First-principles data

| Formula | Space group | System | Functional | Remark | Result | experimental value |
|---|---|---|---|---|---|---|
| AsGa<sub>2</sub>AlN<sub>4</sub> | P-42m | - | LAK | - | near-Fermi-level density of states (DOS, window half-width ≈ 0.2 eV) 0.078 states/eV per atom | - |
| LuYZrTa | Pmm2 | at 8 GPa | TPSS | - | near-Fermi-level density of states (DOS, window half-width ≈ 0.2 eV) 0.915 states/eV per atom; ⟨v<sub>F</sub>⟩ 2.710 10⁵ m/s | - |
| HfPtSe2Te2 | P2/m | at 1.5 GPa | GGA-PBE | doubtful | near-Fermi-level density of states (DOS, window half-width ≈ 0.2 eV) 0.262 states/eV per atom | - |
| Mn<sub>2</sub>NiGaAl<sub>4</sub> | Pmmm | - | r²SCAN | - | near-Fermi-level density of states (DOS, window half-width ≈ 0.2 eV) 0.362 states/eV per atom; spin polarisation in the vicinity of the Fermi level -8.33 %; largest local spin magnetic moment μ<sub>spin</sub> 3.012 Bohr magnetons | - |
| ordered NiSi<sub>0.25</sub>Ge<sub>0.75</sub> | Pm | +2.4% biaxial strain in the (010) plane, other dimensions held | GGA-PBE | - | near-Fermi-level density of states (DOS, window half-width ≈ 0.2 eV) 0.353 states/eV per atom; mean in-plane stress (negative in compression) 6.419 GPa | - |
| GeSSe | P2<sub>1</sub>/m | - | r2SCAN+rVV10 | doubtful | near-Fermi-level density of states (DOS, window half-width ≈ 0.2 eV) 0.058 states/eV per atom | - |
| CrFeP<sub>2</sub> | P-3m1 | - | optB88-vdW | - | near-Fermi-level density of states (DOS, window half-width ≈ 0.2 eV) 0.673 states/eV per atom; ⟨v<sub>F</sub>⟩ 2.241 10⁵ m/s | - |
| TiN | Fm-3m | on the lattice of ZrN | optB88-vdW | - | near-Fermi-level density of states (DOS, window half-width ≈ 0.2 eV) 0.628 states/eV per atom; ⟨v<sub>F</sub>⟩ 5.110 10⁵ m/s; Hill shear modulus 81.43 GPa; aggregate Young's modulus Y (VRH) 184.0 GPa; elastic tensor component C<sub>11</sub> 141.0 GPa; elastic tensor component C<sub>12</sub> 53.83 GPa | unstrained TiN (NaCl type, Fm-3m): Young's modulus = 390 GPa; unstrained TiN (cubic, Fm-3m): shear modulus = 192 GPa |
| CaAgGe | P-62m | - | GGA-PBEsol | doubtful | near-Fermi-level density of states (DOS, window half-width ≈ 0.2 eV) 0.564 states/eV per atom | - |
| infinite-layer CaCoO<sub>2</sub> | P4/mmm | +2% uniaxial strain along [100] | GGA-PBEsol | - | near-Fermi-level density of states (DOS, window half-width ≈ 0.2 eV) 0.730 states/eV per atom; ⟨v<sub>F</sub>⟩ 2.842 10⁵ m/s; spin polarisation in the vicinity of the Fermi level -75.25 %; largest local spin magnetic moment μ<sub>spin</sub> 1.792 Bohr magnetons; strain energy 2.668 meV per atom; stress along the uniaxial loading direction (positive for tension) 3.697 GPa | - |
| IrPdGe | P6<sub>3</sub>/mmc | on the lattice of IrNiGe | GGA-PBEsol | - | near-Fermi-level density of states (DOS, window half-width ≈ 0.2 eV) 0.459 states/eV per atom | - |
| Sb<sub>5</sub>Sn | R32 | - | LDA | - | near-Fermi-level density of states (DOS, window half-width ≈ 0.2 eV) 0.544 states/eV per atom | - |
| NiGe | Pm-3m | - | SCAN | - | near-Fermi-level density of states (DOS, window half-width ≈ 0.2 eV) 0.430 states/eV per atom; ⟨v<sub>F</sub>⟩ 7.259 10⁵ m/s | - |
| Fe3CoPdNi | Amm2 | - | GGA-PBE | - | near-Fermi-level density of states (DOS, window half-width ≈ 0.2 eV) 0.817 states/eV per atom; spin polarisation in the vicinity of the Fermi level -65.04 %; largest local spin magnetic moment μ<sub>spin</sub> 2.767 Bohr magnetons | - |
| CoIr2Si6 | P-3m1 | - | GGA-PBE | - | near-Fermi-level density of states (DOS, window half-width ≈ 0.2 eV) 0.328 states/eV per atom | - |
| PdCoOSe | R3m | +0.75% uniaxial strain along [0001] | WC | - | near-Fermi-level density of states (DOS, window half-width ≈ 0.2 eV) 0.701 states/eV per atom; ⟨v<sub>F</sub>⟩ 2.007 10⁵ m/s | - |